formula, system, method, remark, "initial-state energy, E_IS, with the lone neutral dangling bond and HCl in the gas phase as the energy zero [eV]"
Ge_2Si≡Ge• defect near the interface of SiO2 on unstrained Si0.25Ge0.75(001), "0.5 Å into the Si0.25Ge0.75 from interface 2, total charge 0, reaction: Ge• + HCl → Ge-Cl + H", DFT-HSE06, "one path at one site in one model; the released atom ends up bonded, not free; an end point may not be fully relaxed; the path dips below its start; the reactants have a lower arrangement; not checked against measurements", 0.87